Computed values

When ordered Cd₀.₅Hg₀.₅Te (space group P4̄m2, #115) is calculated with PBEsol, the volume is 35 Å³/atom. When NiCo₇Fe₈ (space group P4/mmm, #123) is calculated with EAM (force field), the bulk modulus is 179 GPa. We ran PBEsol on InSc₂YN₄ (space group R3m, #160) (biaxial ε∥ = -3.6%, (0001) plane) and found that its volume is 12 Å³/atom. We ran LDA (VWN) on InPdAu (space group P6₃/mmc, #194) and found that its density of states within about 0.2 eV of the Fermi level is 0.328 states/eV per atom. We ran PBEsol on Sn₃Cu₂AuNi₆ (space group Immm, #71) (biaxial ε∥ = -2%, (100) plane) and found that its density of states within about 0.4 eV of the Fermi level is 0.531 states/eV per atom, its energy relative to the unstrained cell is 8.983 meV/atom and its mean in-plane stress, positive in tension is -5.528 GPa. When Ni₂Pt₃Fe₅ (space group P4/mmm, #123) (biaxial ε∥ = -3%, (100) plane) is calculated with PBEsol, the magnetic moment is 1.6 μB/atom. We ran r2SCAN on PbHgF3 (space group R3c) and found that its volume is 17 Å³/atom. We ran SevenNet-0 (machine-learned potential) on ordered HfGe₀.₅Si₀.₅O₄ (space group I4̄, #82) and found that its shear modulus (Hill average) is 91.14 GPa, its Young's modulus (Hill average) is 241.1 GPa, its elastic constant C11 is 398.5 GPa, its elastic constant C12 is 182.1 GPa, its elastic constant C13 is 142.5 GPa and its elastic constant C33 is 325.2 GPa. We ran rev-vdW-DF2 on zirconium nitride (space group P6₃/mmc, #194) (under uniaxial strain of +1% in the [0001] direction) and found that its lowest optical phonon at the zone centre (negative if imaginary) is 172.6 cm⁻¹. We ran RPBE+D3 on Be2Si (space group Fm-3m) and found that its calculated band gap is 0.0 eV. When MgCa₃F₈ (space group Cmmm, #65) (biaxial ε∥ = -3%, (010) plane) is calculated with PBE, the calculated smallest direct gap is 6.865 eV. When Ni₂CoMn (space group Pmmm, #47) (biaxial ε∥ = +1%, (010) plane) is calculated with PET-OMat-S (machine-learned potential), the volume is 11 Å³/atom.